Computed values

Au$_2$Ge [Fm$\bar{3}$m], same cell size and shape as Au$_2$Si; PET-OMat-S (machine-learned potential); G$_{VRH}$ 32.57 GPa; VRH-averaged elastic modulus E 91.00 GPa; elastic stiffness coefficient c$_{11}$ 195.0 GPa; elastic stiffness coefficient c$_{12}$ 123.8 GPa; elastic stiffness coefficient c$_{44}$ 30.68 GPa; Voigt-Reuss-Hill Poisson ratio ν$_{VRH}$ 0.397
BaPdO3 [P63mc]; DFT-PBEsol; G$_{VRH}$ 28.30 GPa; VRH-averaged elastic modulus E 74.81 GPa; elastic stiffness coefficient c$_{11}$ 120.3 GPa; elastic stiffness coefficient c$_{12}$ 43.30 GPa; elastic stiffness coefficient c$_{13}$ 28.46 GPa
Ce$_4$PdPtN$_4$ [Cmmm]; PET-OMat-S (machine-learned potential); G$_{VRH}$ 66.17 GPa; VRH-averaged elastic modulus E 170.4 GPa; Voigt-Reuss-Hill Poisson ratio ν$_{VRH}$ 0.288; longitudinal wave velocity of the polycrystalline aggregate 4.866 km/s; speed of sound (shear waves, polycrystal) 2.656 km/s; Θ$_D$ (elastic) 348.2 K
NbAl5 [R32]; MACE-MPA-0 (machine-learned potential); G$_{VRH}$ 70.84 GPa; VRH-averaged elastic modulus E 180.1 GPa; elastic stiffness coefficient c$_{11}$ 202.9 GPa; elastic stiffness coefficient c$_{12}$ 92.60 GPa; elastic stiffness coefficient c$_{13}$ 75.96 GPa; elastic stiffness coefficient c$_{33}$ 295.3 GPa
Nb$_6$NiPt [Pm$\bar{3}$]; SevenNet-l3i5 (machine-learned potential); G$_{VRH}$ 47.30 GPa; VRH-averaged elastic modulus E 131.4 GPa; elastic stiffness coefficient c$_{11}$ 302.4 GPa; elastic stiffness coefficient c$_{12}$ 143.9 GPa; elastic stiffness coefficient c$_{44}$ 33.03 GPa; Voigt-Reuss-Hill Poisson ratio ν$_{VRH}$ 0.389
CsK$_5$Sb$_2$ [P3m1]; DFT-r2SCAN; G$_{VRH}$ 6.18 GPa; VRH-averaged elastic modulus E 15.91 GPa; elastic stiffness coefficient c$_{11}$ 23.54 GPa; elastic stiffness coefficient c$_{12}$ 10.52 GPa; elastic stiffness coefficient c$_{13}$ 4.87 GPa
Ca$_2$YFe$_3$O$_8$ [P4/mmm]; PET-OMat-S (machine-learned potential); G$_{VRH}$ 44.28 GPa; VRH-averaged elastic modulus E 119.4 GPa; elastic stiffness coefficient c$_{11}$ 228.8 GPa; elastic stiffness coefficient c$_{12}$ 122.3 GPa; elastic stiffness coefficient c$_{13}$ 74.09 GPa; elastic stiffness coefficient c$_{33}$ 193.0 GPa
HgCd$_5$Se$_3$Te$_3$ [Pm]; SevenNet-0 (machine-learned potential); G$_{VRH}$ 10.00 GPa; VRH-averaged elastic modulus E 27.51 GPa; Voigt-Reuss-Hill Poisson ratio ν$_{VRH}$ 0.376; longitudinal wave velocity of the polycrystalline aggregate 2.958 km/s; speed of sound (shear waves, polycrystal) 1.318 km/s; Θ$_D$ (elastic) 137.7 K